Calculated properties

compound  system  functional  avg. d(In–O_ligand) [Å]  mean In–O(hydroxo) distance [Å]  ⟨r(In–OH2)⟩ [Å]  total number of HBs donated to the outer solvating waters  number of H-bonds accepted by the solute from the outer waters
aqueous [In(HO2)(OH)(H2O)4]⁺  octahedral, singlet, ligand bound by 1 O, protonated at O; ligand, in any protonation state: peroxide  B3LYP-D4/C-PCM with 12 explicit outer waters  2.125  2.106  2.255  9  5